Au5CuZn4 (P4/mmm, No. 123) by r2SCAN → Bader volume averaged over Cu sites 11.1 Å3, Bader volume averaged over Au sites 19.6 Å3, Bader volume averaged over Zn sites 11.2 Å3
GaNi4Y (Cmmm, No. 65) by r2SCAN → interband contribution to ε2 at 3 eV 9.5, interband contribution to ε2 at 5 eV 6.1
ordered SrSe0.5S0.5 (R3m, No. 160) by r2SCAN+rVV10 → effective mass of holes in the a–b plane 1.2 m0, hole effective mass along the c axis 1.6 m0
B4RhY (I4/mmm, No. 139) by r2SCAN → Y 4d projected DOS at the Fermi level (states/eV per Y atom) 0.24, Rh 4d projected DOS at the Fermi level (states/eV per Rh atom) 0.29, B 2p projected DOS at the Fermi level (states/eV per B atom) 0.10
Cs2PTl (Imm2, No. 44) by r2SCAN+rVV10 → Bader volume averaged over Cs sites 42.5 Å3, Bader volume averaged over Tl sites 45.8 Å3, Bader volume averaged over P sites 37.2 Å3
In2La3Pd4 (C2/m, No. 12) by r2SCAN → reflectance at 450 nm 40 %, reflectance at 550 nm 47 %, reflectance at 633 nm 55 %, reflectance at 650 nm 56 %
NpTeCl (Pmmn) by r2SCAN+rVV10 → calculated energy gap 1.18 eV
AgCrIO6 (P-31c) by r2SCAN → Vzz at the Ag nucleus -4.27 ×10²¹ V/m², silver electric field gradient (EFG) asymmetry parameter 0.58, Vzz at the Cr nucleus -2.74 ×10²¹ V/m², chromium electric field gradient (EFG) asymmetry parameter 0.35, Cr quadrupolar coupling constant CQ (absolute value) 9.95 MHz, highest-frequency Cr NQR line 5.07 MHz
Mn2InO5 (Cmcm) by r2SCAN+U → Mn 3d projected DOS at the Fermi level (states/eV per Mn atom) 0.18, In 5s projected DOS at the Fermi level (states/eV per In atom) 0.001, In 5p projected DOS at the Fermi level (states/eV per In atom) 0.004, O 2p projected DOS at the Fermi level (states/eV per O atom) 0.080
CrRh6V (P4/mmm, No. 123) by r2SCAN → plasma frequency 5.23 eV, root-mean-square Fermi velocity 3.86 ×10⁵ m/s, product of resistivity and mean free path 7.70 ×10⁻¹⁶ Ω m², plasma frequency along the direction where it is lowest 4.93 eV, Drude plasma energy (maximum over directions) 5.37 eV, resistivity–mean free path product along the best axis 7.36 ×10⁻¹⁶ Ω m²
Ag3Mg3Pd2 (P-62m, No. 189) by r2SCAN → spectral width of the indefinite-permittivity range 0.00 eV, mean interband ε″ (800–2500 nm) 29
AuLa2P4Pd3 (P-4m2, No. 115) by r2SCAN → interband contribution to ε2 at 3 eV 12, interband contribution to ε2 at 5 eV 7.6